Relaxed structures from a DFT study of an O vacancy holding one H in amorphous In-Ta oxide (In:Ta = 5:1)

They can include metastable forms and reference structures, such as a clean host or a free molecule. Learned potentials proposed many of the starting structures, and made any amorphous part.

A periodic cell (HIn50O99Ta10, charge +1), relaxed in r2SCAN:
160
Lattice="12.8023 0 0 0 12.8023 0 0 0 12.8023" pbc="T T T"
O 4.556 4.229 0.022
O 5.723 1.468 0.146
O 6.234 6.774 0.084
H 3.431 6.906 0.123
O 2.154 3.298 0.175
In 10.683 5.876 0.176
O 4.998 9.592 0.154
O 11.508 0.973 0.293
In 7.793 2.031 0.339
Ta 4.104 2.271 0.437
O 12.101 4.283 0.368
O 2.658 10.79 0.359
O 2.81 0.8 0.503
In 0.73 1.66 0.538
In 2.573 5.382 0.668
O 8.626 5.765 0.651
O 9.627 3.044 1.029
O 8.962 0.296 1.133
O 6.446 11.516 1.242
O 0.611 6.381 1.26
In 7.671 7.737 1.273
O 0.209 10.322 1.347
In 5.927 5.181 1.423
O 9.6 8.256 1.804
O 3.048 8.489 1.774
O 7.017 3.377 1.875
In 10.849 10.005 1.929
In 10.535 1.511 2.115
Ta 1.828 11.46 2.053
Ta 12.718 4.675 2.214
In 0.971 8.236 2.187
In 4.974 10.361 2.241
O 0.859 0.242 2.295
O 4.37 2.536 2.297
O 10.809 5.559 2.311
O 12.544 2.68 2.389
In 8.864 4.437 2.448
O 4.154 5.718 2.409
O 1.779 4.503 2.521
O 6.261 8.647 2.566
In 7.987 11.936 2.642
O 3.534 11.777 2.858
O 7.329 5.832 3.057
O 11.985 8.603 3.124
O 9.597 10.85 3.32
O 7.854 1.06 3.464
In 6.168 2.209 3.489
In 10.358 7.307 3.494
O 1.46 10.324 3.507
In 3.5 4.001 3.663
In 3.71 7.327 3.741
O 10.641 0.794 4.016
O 9.659 3.231 4.029
O 6.604 10.921 4.027
In 0.595 1.545 4.082
O 12.504 5.108 4.099
O 1.671 7.568 4.064
O 4.283 9.386 4.1
O 2.515 2.353 4.397
Ta 6.465 8.945 4.481
O 5.47 3.812 4.575
O 8.127 8.197 4.625
In 6.548 5.53 5.026
In 2.937 10.76 4.993
Ta 9.1 1.405 5.068
O 3.276 5.51 5.122
O 9.978 6.093 5.132
O 5.429 7.324 5.104
In 12.763 9.082 5.142
O 1.557 0.008 5.32
O 5.603 1.091 5.29
In 10.989 4.199 5.342
In 1.226 5.84 5.327
O 10.578 8.603 5.282
O 11.901 11.009 5.264
O 12.536 2.722 5.5
In 9.869 10.762 5.499
In 3.468 1 5.589
O 8.468 12.416 5.647
O 7.829 2.636 5.828
In 6.288 11.897 5.995
O 0.177 7.318 6.234
O 4.129 11.905 6.224
O 6.064 9.662 6.257
Ta 9.313 7.547 6.373
O 1.5 10.044 6.353
O 7.754 6.399 6.5
O 10.206 1.638 6.635
In 0.173 12.028 6.674
In 6.034 2.679 6.797
O 8.866 9.405 6.96
O 3.875 2.481 7.096
O 1.52 4.713 7.131
O 5.725 4.765 7.073
In 3.59 4.77 7.201
In 4.917 8.332 7.346
O 11.542 4.51 7.354
In 0.319 3.028 7.465
O 10.638 11.789 7.637
O 3.691 6.804 7.83
O 12.512 0.962 7.866
O 10.064 6.845 7.926
O 11.813 9.17 7.882
In 12.257 6.988 8.045
O 6.555 11.568 8.097
Ta 10.377 0.907 8.378
In 7.013 5.835 8.361
In 1.672 9.625 8.375
O 3.745 9.688 8.492
O 6.558 7.932 8.614
In 7.682 9.839 8.619
O 8.572 0.86 8.72
O 0.443 11.314 8.721
O 5.881 2.464 9.024
Ta 11.248 10.494 9.016
In 3.728 1.771 9.052
O 1.631 2.325 9.102
O 8.367 4.397 9.109
In 10.45 4.719 9.126
O 1.26 7.789 9.256
In 4.887 11.249 9.253
O 10.818 2.509 9.354
O 3.475 4.522 9.518
O 3.256 12.599 9.499
O 9.511 9.973 9.738
O 12.08 5.932 9.773
In 2.997 6.615 9.78
In 0.386 0.611 9.866
In 7.889 2.409 9.857
O 11.111 12.501 10.078
O 6.114 5.747 10.265
O 6.401 9.87 10.399
O 12.088 9.589 10.503
In 5.173 3.93 10.713
In 1.79 3.62 10.831
O 8.365 7.361 10.874
In 6.226 7.813 10.931
O 4.033 8 11.006
O 3.759 2.29 11.108
In 0.2 7.276 11.118
O 0.161 2.29 11.311
O 10.073 4.674 11.267
O 1.754 5.713 11.344
O 5.062 11.802 11.344
In 8.034 5.362 11.432
O 9.147 1.696 11.462
O 1.008 12.31 11.536
O 7.093 3.46 11.561
In 9.649 8.908 11.593
O 7.968 11.964 11.557
In 3.116 12.362 11.659
In 10.933 2.837 11.913
In 9.947 12.561 12.018
O 1.475 8.748 12.072
In 0.086 10.524 12.104
O 11.275 7.681 12.236
Ta 6.636 10.917 12.174
Ta 3.321 8.745 12.685
O 7.807 9.399 12.657
O 10.662 10.617 12.677

A periodic cell (HIn50O99Ta10, charge +1), relaxed in HSE06:
160
Lattice="12.8023 0 0 0 12.8023 0 0 0 12.8023" pbc="T T T"
O 4.575 4.239 0.013
O 5.726 1.486 0.124
O 6.272 6.755 0.092
H 3.42 6.89 0.109
O 2.163 3.328 0.166
In 10.708 5.868 0.184
O 4.978 9.586 0.172
O 11.518 0.977 0.298
In 7.792 2.043 0.342
O 2.63 10.786 0.336
O 2.811 0.843 0.439
Ta 4.119 2.296 0.412
O 12.098 4.269 0.398
In 0.741 1.69 0.551
O 8.665 5.761 0.647
In 2.56 5.389 0.673
O 9.632 3.033 1.049
O 8.953 0.305 1.139
O 6.476 11.499 1.244
O 0.608 6.366 1.294
In 7.695 7.722 1.276
O 0.206 10.309 1.343
In 5.929 5.175 1.425
O 2.995 8.468 1.744
O 9.613 8.246 1.827
O 7.02 3.374 1.873
In 10.842 9.994 1.927
Ta 1.82 11.435 2.048
In 10.539 1.493 2.104
Ta 12.724 4.667 2.23
In 0.961 8.215 2.219
In 5.006 10.358 2.236
O 0.9 0.24 2.283
O 4.375 2.542 2.276
O 10.824 5.552 2.323
O 12.565 2.664 2.397
In 8.87 4.428 2.447
O 4.15 5.706 2.395
O 1.78 4.489 2.522
O 6.295 8.654 2.551
In 7.991 11.941 2.657
O 3.535 11.736 2.807
O 7.339 5.809 3.043
O 11.991 8.617 3.143
O 9.6 10.852 3.308
O 7.813 1.053 3.479
In 6.146 2.207 3.488
In 10.39 7.297 3.494
O 1.445 10.334 3.519
In 3.503 3.998 3.658
In 3.703 7.294 3.732
O 10.572 0.797 3.994
O 4.274 9.353 4.049
O 6.594 10.905 4.028
In 0.648 1.568 4.079
O 9.627 3.25 4.066
O 12.518 5.089 4.114
O 1.685 7.555 4.072
O 2.562 2.333 4.385
Ta 6.436 8.916 4.47
O 5.473 3.818 4.557
O 8.098 8.186 4.642
In 6.555 5.518 5.006
O 5.431 7.284 5.024
In 2.945 10.705 4.973
Ta 9.069 1.405 5.071
O 3.259 5.494 5.118
O 9.996 6.105 5.127
In 12.734 9.103 5.17
O 1.539 0.045 5.349
O 5.592 1.092 5.311
In 10.992 4.191 5.342
In 1.222 5.853 5.343
O 10.555 8.614 5.272
O 11.876 11.014 5.318
O 12.536 2.699 5.493
In 9.845 10.759 5.489
In 3.47 0.986 5.608
O 8.452 12.403 5.637
O 7.806 2.614 5.852
In 6.274 11.877 5.977
O 0.156 7.327 6.229
O 5.987 9.628 6.226
O 4.121 11.88 6.155
Ta 9.288 7.548 6.344
O 1.511 10.032 6.346
O 7.756 6.361 6.483
O 10.184 1.611 6.635
In 0.166 12.057 6.681
In 6.017 2.678 6.809
O 8.839 9.404 6.943
O 3.871 2.468 7.11
O 1.532 4.691 7.109
O 5.713 4.76 7.075
In 3.592 4.795 7.204
O 11.528 4.466 7.349
In 0.323 3.024 7.449
In 4.916 8.371 7.427
O 10.613 11.803 7.674
O 3.696 6.83 7.838
O 12.5 0.972 7.89
O 10.041 6.861 7.893
O 11.781 9.197 7.887
In 12.206 7.062 8.035
O 6.546 11.51 8.073
In 7.024 5.822 8.346
Ta 10.361 0.912 8.381
In 1.684 9.652 8.369
O 3.743 9.726 8.54
O 6.585 7.927 8.611
In 7.709 9.826 8.634
O 8.567 0.879 8.747
O 0.436 11.314 8.697
O 5.889 2.49 9.03
Ta 11.255 10.522 9.03
In 3.728 1.798 9.066
O 1.622 2.341 9.119
O 8.392 4.414 9.117
In 10.473 4.706 9.125
O 1.259 7.82 9.235
In 4.924 11.261 9.29
O 10.814 2.502 9.365
O 3.482 4.561 9.52
O 3.329 12.629 9.517
O 12.05 5.988 9.735
O 9.522 9.973 9.747
In 2.979 6.635 9.783
In 0.345 0.659 9.896
In 7.898 2.435 9.865
O 11.106 12.511 10.098
O 6.151 5.751 10.253
O 6.418 9.849 10.411
O 12.086 9.608 10.513
In 5.191 3.961 10.703
In 1.804 3.636 10.833
O 8.376 7.364 10.894
In 6.242 7.794 10.943
O 4.047 7.978 11.021
O 3.773 2.352 11.095
In 0.19 7.302 11.081
O 0.166 2.31 11.335
O 10.105 4.668 11.271
O 1.722 5.724 11.323
In 8.069 5.367 11.432
O 5.064 11.769 11.372
O 9.145 1.699 11.481
O 1.021 12.29 11.481
O 7.111 3.483 11.557
In 9.659 8.906 11.593
O 7.971 11.941 11.57
In 3.118 12.351 11.655
In 10.929 2.833 11.934
O 1.481 8.752 12.031
In 9.935 12.563 12.035
In 0.101 10.53 12.106
O 11.277 7.664 12.221
Ta 6.649 10.892 12.186
Ta 3.305 8.745 12.681
O 7.82 9.384 12.666
O 10.662 10.619 12.687
